Task: estimate the r2SCAN result for orthorhombic S$_{3}$SnZr (Pnma).
Answer: density 4.07 g/cm³, energy above competing phases -18 meV/atom and cohesive energy 4.85 eV/atom
Experimentally, it has a density of 4.302 g/cm³ (orthorhombic, calculated from X-ray cell).

Q: What does r²SCAN+U give for monoclinic CoCuO$_{6}$Se$_{2}$ (P2$_{1}$/c)?
A: The density is 5.45 g/cm³ and the energy above competing phases is 21 meV/atom.

Task: estimate the r2SCAN result for hexagonal Al$_{3}$Ca$_{2}$Sc (P6$_{3}$/mmc).
Answer: density 2.41 g/cm³, energy above competing phases 104 meV/atom, cohesive energy 3.43 eV/atom and states at Fermi level 0.83 per eV per atom

Task: estimate the PBE result for hexagonal AuSiTm (P6$_{3}$/mmc).
Answer: density 10.81 g/cm³, energy above competing phases 13 meV/atom and states at Fermi level 0.38 per eV per atom

Q: What does r²SCAN+rVV10 give for orthorhombic CsCuLuSe$_{3}$ (Cmcm)?
A: The density is 6.11 g/cm³, the energy above competing phases is 25 meV/atom, the cohesive energy is 4.30 eV/atom and the states at Fermi level is 0.68 per eV per atom.

Q: What does PBE give for Ba2Mg2Sb2Se (R-3m)?
A: The density is 4.50 g/cm³ and the cohesive energy is 3.27 eV/atom.

Task: estimate the r2SCAN result for monoclinic Co$_{2}$Ge$_{4}$ScY (P2$_{1}$/m).
Answer: density 6.64 g/cm³, energy above competing phases 46 meV/atom, cohesive energy 4.67 eV/atom and states at Fermi level 0.46 per eV per atom

Task: estimate the r²SCAN+U result for monoclinic BaCoGeO$_{4}$ (Cc).
Answer: density 4.97 g/cm³ and energy above competing phases 25 meV/atom

Task: estimate the r2SCAN result for tetragonal GeScZr (I4/mmm).
Answer: density 5.62 g/cm³, energy above competing phases 85 meV/atom, cohesive energy 5.26 eV/atom and states at Fermi level 0.86 per eV per atom

Q: What does r2SCAN give for BaMg2N2 (P-3m1)?
A: The density is 4.52 g/cm³, the energy above competing phases is 70 meV/atom and the cohesive energy is 3.75 eV/atom.

Task: estimate the r2SCAN result for EuCd$_2$P$_2$ (P$\bar{3}$m1, #164).
Answer: density 6.29 g/cm³, energy above competing phases -82 meV/atom, cohesive energy 2.98 eV/atom and states at Fermi level 0.02 per eV per atom

Task: estimate the r2SCAN result for rhombohedral Er$_{2}$Rh$_{3}$Si (R$\bar{3}$m).
Answer: density 11.04 g/cm³ and states at Fermi level 0.498 per eV per atom

Q: What does r2SCAN give for ZnTiN2 (I41/amd)?
A: The density is 5.96 g/cm³, the energy above competing phases is 134 meV/atom and the cohesive energy is 4.86 eV/atom.

Task: estimate the PBE result for CsLiIr2Se4 (P63/mmc).
Answer: density 7.75 g/cm³, energy above competing phases 82 meV/atom and cohesive energy 3.99 eV/atom

Task: estimate the r2SCAN result for tetragonal FePd$_{2}$Pt (P4/mmm).
Answer: density 13.29 g/cm³, energy above competing phases 3 meV/atom, cohesive energy 4.85 eV/atom and states at Fermi level 0.62 per eV per atom

Q: What does r2SCAN give for orthorhombic Co$_{3}$GeSi$_{2}$ (Pnma)?
A: The density is 7.05 g/cm³, the energy above competing phases is 49 meV/atom, the cohesive energy is 4.87 eV/atom and the states at Fermi level is 0.03 per eV per atom.